Calculated properties

At the r2SCAN meta-GGA level, Ta16Cu2Au2Al3Ga [I422] shows a volumetric mass density of 14.49 g/cm³, a mean NN distance of 2.612 Å, a lattice parameter a of 8.985 Å, a c-axis length of 10.13 Å, an avg. distance from Ga to its 10 NNs of 2.663 Å and an avg. distance from Al to its 10 NNs of 2.687 Å. At the HSE06 hybrid DFT level, Rb5CuBi2 [R-3m] shows a volumetric mass density of 4.434 g/cm³, a mean NN distance of 3.336 Å, a lattice parameter a of 6.311 Å, a c-axis length of 29.61 Å and a mean nearest-neighbor distance dNN(Bi) of 2.587 Å. At the r2SCAN meta-GGA level, SrCaPd2Ga4Si2 [C2] shows a volumetric mass density of 5.970 g/cm³, a mean NN distance of 2.627 Å, a lattice parameter a of 5.927 Å, a unit cell dimension b of 10.67 Å, a c-axis length of 5.946 Å and a conventional unit-cell parameter β of 91.28 deg. At the GGA-PBEsol level, YNiAs [Cmcm] shows a volumetric mass density of 6.973 g/cm³, a mean NN distance of 2.540 Å, a lattice parameter a of 4.002 Å, a unit cell dimension b of 6.945 Å, a c-axis length of 7.626 Å and an avg. distance from Ni to its 12 NNs of 3.046 Å. According to r2SCAN meta-GGA, MgCdHg4S6 [Cm] has a volumetric mass density of 6.163 g/cm³, a mean NN distance of 2.512 Å, a lattice parameter a of 7.200 Å, a unit cell dimension b of 12.46 Å, a c-axis length of 6.793 Å and a conventional unit-cell parameter β of 90.02 deg. At the HSE06 hybrid DFT level, Cd2SnS4 [I-4] shows a volumetric mass density of 4.274 g/cm³, a mean NN distance of 2.447 Å, a lattice parameter a of 5.637 Å, a c-axis length of 11.54 Å and an avg. distance from S to its 3 NNs of 2.506 Å. At the r2SCAN meta-GGA level, Al6As5N [P31m] shows a volumetric mass density of 3.786 g/cm³, a mean NN distance of 2.223 Å, a lattice parameter a of 6.658 Å, a c-axis length of 6.289 Å, an avg. distance from N to its 4 NNs of 1.959 Å and an avg. distance from As to its 4 NNs of 2.452 Å. At the r2SCAN meta-GGA level, HfTi3Ni2Si4 [Amm2] shows a volumetric mass density of 6.459 g/cm³, a mean NN distance of 2.411 Å, a lattice parameter a of 3.921 Å, a unit cell dimension b of 8.406 Å, a c-axis length of 8.607 Å and an avg. distance from Ti to its 15 NNs of 2.883 Å.